DFT results

L-antimony(III) oxide fluoride in No. 62 / r2SCAN / theoretical density 5.13 g cm⁻³ / signed distance to the hull of all other phases (positive above) -8 meV/atom / atomization energy per atom 4.00 eV per atom
matlockite-type lead bromide fluoride / r2SCAN+rVV10 / theoretical density 7.74 g cm⁻³ / signed distance to the hull of all other phases (positive above) -44 meV/atom / atomization energy per atom 3.71 eV per atom
Al₁₀MgO₁₆ in No. 160 / r2SCAN / theoretical density 3.64 g cm⁻³ / signed distance to the hull of all other phases (positive above) 30 meV/atom / atomization energy per atom 6.34 eV per atom
MgCrO4 in C2/m / r2SCAN / theoretical density 3.16 g cm⁻³ / signed distance to the hull of all other phases (positive above) 14 meV/atom / atomization energy per atom 5.01 eV per atom
Ba₂N₂Zn in No. 139 / r2SCAN / theoretical density 5.43 g cm⁻³ / signed distance to the hull of all other phases (positive above) -55 meV/atom / atomization energy per atom 3.64 eV per atom
InZr3N2 in P-6m2 / r2SCAN / theoretical density 7.37 g cm⁻³ / signed distance to the hull of all other phases (positive above) 70 meV/atom / atomization energy per atom 6.24 eV per atom / density of states at the Fermi level 0.66 per eV per atom
SrPt2Zn9 in I41/amd / r2SCAN / theoretical density 9.07 g cm⁻³ / signed distance to the hull of all other phases (positive above) 1 meV/atom / atomization energy per atom 2.62 eV per atom / density of states at the Fermi level 0.51 per eV per atom
La₃Ru₂Sn₃ in No. 12 / r2SCAN / theoretical density 7.75 g cm⁻³ / signed distance to the hull of all other phases (positive above) 21 meV/atom / atomization energy per atom 4.93 eV per atom / density of states at the Fermi level 0.59 per eV per atom
BiS₃Sb in No. 62 / r2SCAN+rVV10 / theoretical density 5.72 g cm⁻³ / signed distance to the hull of all other phases (positive above) 2 meV/atom / atomization energy per atom 3.30 eV per atom
barium fluorapatite (Ba₅(PO₄)₃F) / r2SCAN+rVV10 / theoretical density 4.79 g cm⁻³ / signed distance to the hull of all other phases (positive above) 10 meV/atom / atomization energy per atom 5.99 eV per atom
Au₃Rh₃Sc₂ in No. 99 / r2SCAN / theoretical density 12.68 g cm⁻³ / signed distance to the hull of all other phases (positive above) 7 meV/atom / atomization energy per atom 5.03 eV per atom / density of states at the Fermi level 0.74 per eV per atom
AgAlSe₄Sn in No. 82 / r2SCAN / theoretical density 4.92 g cm⁻³ / signed distance to the hull of all other phases (positive above) 4 meV/atom / atomization energy per atom 3.43 eV per atom
Mg₆SSe₅ in No. 12 / r2SCAN+rVV10 / theoretical density 4.00 g cm⁻³ / signed distance to the hull of all other phases (positive above) 6 meV/atom / atomization energy per atom 3.79 eV per atom
ZrVGe in P4/nmm / r2SCAN / theoretical density 7.00 g cm⁻³ / signed distance to the hull of all other phases (positive above) -87 meV/atom / atomization energy per atom 5.50 eV per atom / density of states at the Fermi level 0.43 per eV per atom
Ba₂₃CaO₃₂Sr₈ in No. 123 / r2SCAN0 / theoretical density 5.76 g cm⁻³ / signed distance to the hull of all other phases (positive above) 45 meV/atom
bismuth metasilicate (Bi₂SiO₅) in No. 36 / r2SCAN+rVV10 / theoretical density 7.97 g cm⁻³ / signed distance to the hull of all other phases (positive above) 2 meV/atom / atomization energy per atom 5.07 eV per atom
RePt8 in I4/mmm / r2SCAN / theoretical density 21.21 g cm⁻³ / signed distance to the hull of all other phases (positive above) 12 meV/atom / atomization energy per atom 5.94 eV per atom / density of states at the Fermi level 1.13 per eV per atom
GaAl7Ta16O48 in Fmmm / r2SCAN / theoretical density 8.40 g cm⁻³ / signed distance to the hull of all other phases (positive above) 62 meV/atom / atomization energy per atom 7.07 eV per atom
Ba₄Sb₄Te₁₁ in No. 58 / r2SCAN+rVV10 / theoretical density 5.81 g cm⁻³ / signed distance to the hull of all other phases (positive above) 11 meV/atom / atomization energy per atom 3.47 eV per atom
GaO₄Ru in No. 109 / r2SCAN / theoretical density 6.30 g cm⁻³ / signed distance to the hull of all other phases (positive above) 4 meV/atom / atomization energy per atom 4.88 eV per atom
Ge₂O₅Sr in No. 64 / r2SCAN / theoretical density 5.68 g cm⁻³ / signed distance to the hull of all other phases (positive above) 19 meV/atom / atomization energy per atom 5.21 eV per atom
As₁₆Cu₁₆Mg₁₅Sc in No. 6, nonmagnetic calculation / r2SCAN / theoretical density 5.57 g cm⁻³ / atomization energy per atom 3.32 eV per atom / density of states at the Fermi level 0.18 per eV per atom
aluminum orthotantalate (AlTaO₄) in No. 65 / r2SCAN / theoretical density 7.29 g cm⁻³ / signed distance to the hull of all other phases (positive above) 57 meV/atom / atomization energy per atom 6.97 eV per atom [observed: AlTaO4 (alumotantite, Pbcn): density 7.47 g/cm³]
F₄₈Ga₈MoTa₇ in No. 1 / r2SCAN / theoretical density 4.62 g cm⁻³ / signed distance to the hull of all other phases (positive above) 88 meV/atom / atomization energy per atom 4.96 eV per atom